Simulation summary

Ba3CaMo2O9 in C2 by r2SCAN+U -> average Ba Bader charge 1.60 e, average Ca Bader charge 1.56 e, average Mo Bader charge 2.61 e, average O Bader charge -1.28 e
Pd15P2 in R-3, #148 by DFT (r2SCAN) -> interband ε_2 at 0.5 eV 77, interband ε_2 at 0.75 eV 55, interband ε_2 at 1 eV 44, interband ε_2 at 1.25 eV 38, interband ε_2 at 1.5 eV 33, interband ε_2 at 2 eV 22
AuPdTi2 in P4/mmm, #123 by DFT (r2SCAN) -> free-carrier plasma frequency 4.94 eV, √⟨v_F²⟩ 4.34 ×10⁵ m/s, interconnect figure of merit ρλ 9.28 ×10⁻¹⁶ Ω m², smallest intraband plasma frequency 4.86 eV, ω_p,max 5.08 eV, ρ_0λ along the best axis 9.26 ×10⁻¹⁶ Ω m²
ReY3O7 in C2221, #20 by DFT (r2SCAN) -> hole effective mass along the c axis 1.8 m0, b-axis hole effective mass 5.5 m0, a-axis hole mass m_h,a 10 m0
Fe3PdAs4 in Pm by DFT (r2SCAN) -> formation energy -0.1 eV atom⁻¹
MnTi3B4 in Pmmm, #47 by DFT (r2SCAN) -> formation energy -0.9 eV atom⁻¹
InTeS in Cmcm by r2SCAN+rVV10 -> ρλ along the worst axis 451 ×10⁻¹⁶ Ω m²
BCAO in P-1, #2 by hybrid DFT (HSE06) -> max abs(m) in Co atomic spheres 2.59 Bohr magnetons; vs experimental value: BaCo2(AsO4)2 (R-3): ordered moment = 2.9 μB (single crystal, for Co, 4.2 K, helimagnetic, moments in (001) plane, neutron diffraction)